First-principles data

interstitial H near the interface of SiO2 on relaxed Si0.25Ge0.75(001), 1.2 Å into the amorphous SiO2 from interface 2, bonded to 1 Ge at charge +1, bonded to 1 Si at charge -1 by HSE06 (remark: one site in one model; a metastable level; its rebonding leaves an atom further out short of a bond; this method missed its lab check) -> trap energy ET − EV for the +1/0 transition, with respect to the Si0.25Ge0.75 valence band 0.26 eV, trap depth below the Si0.25Ge0.75 conduction band edge, +1/0 transition 0.57 eV, (+1/0) charge transition level above the a-SiO2 VBM 4.64 eV, energy from the +1/0 transition level up to the amorphous SiO2 CBM 2.83 eV